amorphous In-Ga-Zn-O (In:Ga:Zn = 1:3:2), O atom (bonded to 2 Ga and 1 Zn; 2.78 Å from the defect) at interstitial H (charge -1; as H on metal; nearest metals Zn at 1.6 Å, In at 2.1 Å, Ga at 2.4 Å, Ga at 3.1 Å and Ga at 3.2 Å) | LAK on r²SCAN geometries (remark: such values missed their lab check; a learned potential made the glass; usually not the lowest form at this charge; includes a lasting rearrangement of the glass) | quadrupole coupling C_Q of ¹⁷O 4.16 MHz
aqueous reaction H2O + Si(OH)3(OSiF(OSi(OH)3)2) → Si(OH)4 + Si(OH)3(OSiF(OH)(OSi(OH)3)), purely implicit solvation in pure water, undissociated molecules at 1 M | ωB97M-V/C-PCM//B3LYP-D4 (remark: checked against only a few measurements) | Gibbs energy of reaction at 25 °C 10.3 kJ/mol
F⁻-induced Ge–H bond scission in the SiGe model cluster GeH2(SiH3)–H in water, 3 extra explicit H2O, [etchant] = 1 M, direct route, no adduct | DLPNO-CCSD(T)/CBS//B3LYP-D4 plus ωB97M-V/SMD solvation (remark: this method missed its lab check; the change with temperature is unreliable; ωB97M-V's barriers for Ge and SiGe are far above those from measured etch rates) | log10 of the Eyring rate per bond in s⁻¹ (80 °C, 1 mol/L of etchant) -17.4
diamond cubic Si (Fd-3m), Ca(Si) center | HSE06 (remark: a charge may not be stable) | lowest stable charge -2 e
rhombohedral ZnInGaO4 (R3m), Sc(Ga) center, BTE-RTA at 300 K, ordered configuration, neutral defect density 1 × 10^20 cm^-3 | PBEsol (partly with r²SCAN force constants) + T-matrix and Boltzmann transport (remark: the same calculation in r2SCAN missed its lab check; the real, disordered material conducts heat much less well) | phonon frequency (below which 50% of the heat is carried) 1.7 THz | phonon mean free path (below which 50% of the heat is carried) 170 nm
SiHCH3 adsorbed on Si-terminated MnP-type RhSi(011) (axes b < a < c) | rev-vdW-DF2 (remark: this method missed its lab check) | formation energy (against CH4(g), SiH4(g) and H2(g)) -0.84 eV
CuCl adsorbed on Al-terminated θ-CuAl2(001) precovered with 3.4 CH3CH(CH2)CH3 per nm², 1.46 nm² cell | r²SCAN+rVV10//rev-vdW-DF2 (remark: the same calculation in rev-vdW-DF2 missed its lab check on clean surfaces; the surface itself rearranges; an adsorbed state may be short-lived) | change in adsorption energy from the clean surface (positive if weaker) 0.00 eV
Mo(110) (clean surface), reaction [CH3S]* + MoO2Cl2 → Cl* + [CH3S]MoO2Cl at a full inhibitor layer of methanethiol (bound by MeSH → CH3S* + ½ H2; 7.8 per nm²), less one molecule per cell,, 1.54 nm² supercell | r²SCAN+rVV10 (remark: not checked against measurements) | reaction energy (from the separated reactants to the separated products) 0.61 eV
amorphous form of Ga2O3, O atom (bonded to 3 Ga at 1.88 to 2.02 Å), defect-free quenched configuration #1 | r²SCAN with semicore states (remark: such values missed their lab check; a learned potential made the glass) | quadrupole coupling C_Q of ¹⁷O 4.56 MHz
In-substituted perovskite SrTiO3 (1 In_Ti + 1 H_i per 8 f.u.), energetically preferred among sampled configurations, mechanically free, P1 structure | r²SCAN+rVV10 (remark: not checked against measurements) | share of O in the valence band edge 0.97 | share of Ti in the conduction band edge 0.95
monolayer PtS2 supported on a monolayer of polar α-phase In2Se3, cells: 2×2 on √3×√3, twist: 30°, polar layer: strained to match, dipole toward PtS2, fourfold side at the interface | HSE06 on r²SCAN+rVV10 geometries (remark: not checked against measurements) | calculated band gap 1.32 eV
amorphous SiO2 with 4.1 OH per 100 Å² of surface, (benzene)(1,3-cyclohexadiene)ruthenium adsorbed on a full inhibitor layer of (dimethylamino)trimethylsilane (bound by SiMe3(NMe2) + H* → SiC3H9* + C2H7N; 2.8 per nm²), less one molecule per cell,, 1.45 nm² supercell | transition-state theory on ωB97M-V//r²SCAN+rVV10 (remark: not checked against measurements; one patch of a glass that a learned potential made; the slab has a lower form; with estimated vibrations) | Arrhenius activation energy of molecular desorption (250 °C) 0.71 eV | log10 of the rate constant of molecular desorption in s⁻¹ (150 °C) 9.5 | log10 of the rate constant of molecular desorption in s⁻¹ (250 °C) 11.1 | log10 of the rate constant of molecular desorption in s⁻¹ (350 °C) 12.2
Gd-doped antipolar orthorhombic Pbca ZrO2 with 6.25% Gd on the cation sites and 1.56% charge-compensating O vacancies on the O sites, coherent with the (001) plane of the polar phase at -3% biaxial strain, in its own most stable orientation, one SQS supercell (Zr30Gd2O63) | HSE06 on r²SCAN+rVV10 geometries (remark: not checked against measurements; 4f levels left out) | calculated band gap (counting any defect levels) 4.93 eV
O(2×2)/Ru(0001) surface with hcp-site O at 1/4 ML coverage, O atom (bonded to C, and to Ru of the surface) of intact adsorbed benzaldehyde, surface concentration Γ = 0.99 nm⁻² | RPBE ΔSCF on r²SCAN+rVV10 geometries (remark: not checked against measurements; a bond of the surface opens) | core-level O 1s binding-energy shift (relative to O bonded to C in gaseous benzaldehyde, after adding the adsorbate-free surface's work function) -1.92 eV
amorphous In-Ga-Zn-O (In:Ga:Zn = 3:1:2), O atom (neighbours Zn at 1.89 Å (which has 4 O), In at 2.06 Å (5 O), In at 2.14 Å (5 O), In at 2.52 Å (6 O); 3.4 Å from the defect) at an O vacancy (charge 0; the missing O was bonded to 2 In, 1 Ga and 1 Zn; nearest metals In at 1.5 Å, In at 1.7 Å, Ga at 2.3 Å, Zn at 2.9 Å and Ga at 3.4 Å), 1 eV smearing, energy calibration from the experimental ZnO peak position | r²SCAN with half a core hole (remark: such values missed their lab check; a learned potential made the glass; includes a lasting rearrangement of the glass) | onset of the O K-edge absorption (where the cross-section reaches 0.25 Mb) 531.28 eV | centroid of the O K-edge absorption (over 528 to 548 eV) 538.68 eV | peak energy of the O K-edge absorption (1st of 4 peaks) 533.6 eV | peak energy of the O K-edge absorption (2nd of 4 peaks) 537.4 eV | peak energy of the O K-edge absorption (3rd of 4 peaks) 540.4 eV | peak energy of the O K-edge absorption (4th of 4 peaks) 546.9 eV
unsaturated bond on a Si atom bonded to three C atoms, close to the interface of Al2O3 on 4H-SiC(0001), depth 0.9 Å in the 4H-SiC, Al2O3 on Si-face (0001), interface 1 | r2SCAN (remark: one site in one model; the same calculation in HSE06 failed its lab check) | transition level above valence band of 4H-SiC (+1/0) 1.13 eV | transition level above valence band of 4H-SiC (0/-1) 2.14 eV